tetragonal BiAgCaF6 (space group P4_2nm, tetragonal)
functional: r2SCAN meta-GGA
heat of formation: -2.75 eV atom⁻¹

Ba2In2O5 (space group Ima2)
functional: r2SCAN meta-GGA
per-atom electron population of the occupied Ba(5p) states: 5.9
VBM-referenced center of mass of the occupied Ba 5p partial DOS: -10.81 eV
per-atom electron population of the occupied In(5s) states: 0.6
VBM-referenced center of mass of the occupied In 5s partial DOS: -5.08 eV
per-atom electron population of the occupied In(5p) states: 0.8
VBM-referenced center of mass of the occupied In 5p partial DOS: -3.00 eV

KNaTlCl$_{3}$ (space group #11)
functional: r2SCAN+rVV10
ΔE$_{hull}$: 98 meV/atom
cohesive energy (E$_{coh}$): 3.18 eV atom⁻¹
calculated density: 3.26 g/cm^3
E$_{form}$ (SOC): -1.758 eV atom⁻¹

TlLa2NiO6 (space group P21/c)
functional: r2SCAN+U shifted to the HSE06 gap
refractive index at 589 nm at 45° to the c axis: 2.67
n (E ∥ b, λ = 589 nm): 2.99
refractive index at 589 nm for light polarized at 13° to a: 3.21

ZrCuZn (space group P-62m)
functional: r2SCAN meta-GGA
small-sphere absorption in water over the 400–700 nm range: 17 μm²/μm³
small-sphere absorption in water over the 700–1350 nm range: 4.3 μm²/μm³

C$_{22}$H$_{15}$Cl$_{2}$O$_{6}$P (space group #1)
functional: r2SCAN+rVV10
Bader partial charge averaged over C sites: 0.14 e
Bader partial charge averaged over H sites: 0.14 e
Bader partial charge averaged over P sites: 3.01 e
Bader partial charge averaged over O sites: -1.26 e
Bader partial charge averaged over Cl sites: -0.26 e

Mg$_{2}$Co$_{3}$O$_{8}$ (space group #2)
functional: r2SCAN+U
elastic constant C$_{11}$: 325 GPa
elastic constant C$_{12}$: 105 GPa
elastic constant C$_{13}$: 96.1 GPa
elastic constant C$_{22}$: 335 GPa
elastic constant C$_{23}$: 88.0 GPa
elastic constant C$_{33}$: 286 GPa

ordered HfTe$_{0.5}$Se$_{1.5}$ (space group #164)
functional: HSE06 hybrid DFT
calculated direct band gap: 0.65 eV
calculated band gap including spin-orbit coupling: 0.27 eV
calculated smallest same-k valence-to-conduction gap with SOC: 0.39 eV

Hf$_{3}$NbFe$_{2}$ (space group #123)
functional: r2SCAN meta-GGA
volume: 17.1 A^3/atom

Ca$_{2}$NbN$_{3}$ (space group #64)
functional: r2SCAN meta-GGA
ΔE$_{hull}$: 108 meV/atom
cohesive energy (E$_{coh}$): 5.47 eV atom⁻¹
calculated density: 3.84 g/cm^3

Ni(OH)$_{2}$ (space group #8)
functional: r2SCAN+U
hole band mass in a direction inclined at 4° to [001]: 1.2 m0
hole effective mass along the b axis: 3.2 m0
hole effective mass m$_{h}$* at 4° from the (100) normal: 9.8 m0

Hf$_{3}$Pd$_{4}$As$_{4}$ (space group #6)
functional: r2SCAN meta-GGA
N(E$_{F}$) including spin-orbit coupling: 0.08 per eV per atom